AgAuSr5 [P2_1/m] was studied in DFT-r2SCAN, where its formation energy equals -0.30 eV atom⁻¹.

Within DFT-r2SCAN, Ga2In3Ni4 [C2/m] is found to have a nearest-neighbour Ni–Ga distance of 2.33 Å and a nearest-neighbour Ni–In distance of 2.58 Å.

Within DFT-HSE06, BaCuP [P2_13] is found to have a calculated E_g^dir of 1.74 eV and a calculated E_g^SOC of 1.48 eV.

Cu3Ge4PdSr2 [P-4m2] was studied in DFT-r2SCAN, where its 400–700 nm absorption cross section per volume of a sphere in water in the small-particle limit equals 31 μm²/μm³ and its 700–1350 nm absorption cross section per volume of a sphere in water in the small-particle limit equals 4.3 μm²/μm³.

Within DFT-r2SCAN, metavariscite-type InPO4·2H2O is found to have a density of states effective mass for electrons of 0.51 m_0, an effective density of states in the conduction band at 300 K of 9e+18 cm^-3, an energy distance from the lowest conduction band to the next of 1.17 eV, an effective hole mass of 15 m_0, a density of states effective mass of holes of 12 m_0 and an effective DOS N_v (T = 300 K) of 1.1e+21 cm^-3.

Within DFT-HSE06, O7Rb2Tl4 [P-31m] is found to have a calculated VBM–CBM gap of 1.15 eV.

BaGa2MgSi [Imm2] was studied in DFT-r2SCAN, where its Ba 5p orbital occupancy per atom equals 5.9, its centre of gravity of the occupied Ba 5p states with respect to the Fermi energy equals -13.79 eV, its Ga 4s orbital occupancy per atom equals 1.2, its centre of gravity of the occupied Ga 4s states with respect to the Fermi energy equals -6.65 eV, its Ga 4p orbital occupancy per atom equals 2.6 and its centre of gravity of the occupied Ga 4p states with respect to the Fermi energy equals -3.03 eV.

H6IrPbTl [P3m1] was studied in DFT-r2SCAN, where its calculated VBM–CBM gap equals 2.41 eV.

Within r2SCAN+rVV10, C5H5BrCuN3O2 [P2_1/c] is found to have a nearest-neighbour N–H distance of 1.01 Å, a nearest-neighbour C–H distance of 1.08 Å, a nearest-neighbour O–N distance of 1.23 Å, a nearest-neighbour C–N distance of 1.33 Å, a minimum C–C interatomic distance of 1.36 Å and a nearest-neighbour Cu–N distance of 2.00 Å.

Within DFT-r2SCAN, BeGe2Na2O6 [Fdd2] is found to have a formation energy of -2.12 eV atom⁻¹.

Measurements on Al2O3 (phase not stated) find a bulk modulus of 254 GPa (approximate). Within DFT-r2SCAN, Al2O3 [Pbcn] is found to have a bulk modulus B_0 of 256 GPa.

AlCs2H6Tl [Fm-3m] was studied in r2SCAN shifted to the HSE06 gap, where its absorption coefficient at 589 nm from direct transitions equals 0.00 per μm and its theoretical maximum power conversion efficiency of a 0.5 μm thick solar cell from direct absorption equals 5.8 %.

Within r2SCAN+U, CuO21P6Ta2 [P2_1/c] is found to have an O 2p orbital occupancy per atom of 5.0 and a normalized first moment of the occupied O 2p projected density of states about the VBM of -3.83 eV.

LiAuSn [P63/mmc] was studied in DFT-r2SCAN, where its lightness in the CIE L*a*b* color space equals 85, its CIELAB a* equals 0.00, its b* (CIELAB color) equals 0.00 and its CIELAB chroma equals 0.00.

Within DFT-r2SCAN, DyNi2Ge2 [I4/mmm] is found to have a nearest-neighbour Ni–Ge distance of 2.33 Å and a nearest-neighbour Dy–Ge distance of 3.12 Å.

Within DFT-r2SCAN, ordered IrIn0.2Ga0.8 [P4/mmm] is found to have a worst-axis ρ_0λ of 17.0 ×10⁻¹⁶ Ω m².

Within r2SCAN+U, MgNiCo2O6 [P-1] is found to have a C11 of 336 GPa, a C12 of 51.9 GPa, a C13 of 57.5 GPa, a C22 of 150 GPa, a C23 of 70.9 GPa and a C33 of 232 GPa.

RbAmO2 [R-3m] was studied in DFT-r2SCAN, where its spin splitting between the valence band edges equals 3.18 eV and its opposite-spin conduction band edge above the CBM equals 1.15 eV.

IrLaO5 [P-1] was studied in DFT-HSE06, where its electron effective mass equals 1.00 m_0.

Cu6HfY [Pmm2] was studied in DFT-r2SCAN, where its reflectance at a wavelength of 450 nm equals 47 %, its reflectance at a wavelength of 550 nm equals 53 %, its reflectance at a wavelength of 633 nm equals 57 % and its reflectance at a wavelength of 650 nm equals 57 %.

Cs2Co(SO4)2·6H2O Tutton's salt was studied in DFT-HSE06, where its calculated VBM–CBM gap equals 5.11 eV.

Within DFT-r2SCAN, KNO [C2/m] is found to have a potassium electric field gradient (V_zz) of -1.08 ×10²¹ V/m², a quadrupole asymmetry parameter for potassium of 0.99, a magnitude of the K quadrupole coupling constant of 1.58 MHz, a highest nuclear quadrupole resonance frequency of potassium of 0.907 MHz, a nitrogen electric field gradient (V_zz) of -8.31 ×10²¹ V/m² and a quadrupole asymmetry parameter for nitrogen of 0.52.

Within r2SCAN+U, F6InMoSr [P-31c] is found to have an average atomic basin volume of strontium from Bader analysis of 18.4 Å^3, an average atomic basin volume of indium from Bader analysis of 29.9 Å^3, an average atomic basin volume of molybdenum from Bader analysis of 13.4 Å^3 and an average atomic basin volume of fluorine from Bader analysis of 17.3 Å^3.

Within DFT-r2SCAN, CoGa3Y2 [Cm] is found to have a C44 of 55.6 GPa, a C55 of 50.4 GPa, a C66 of 69.6 GPa, a C15 of -2.1 GPa, a C25 of 5.1 GPa and a C35 of 16.0 GPa.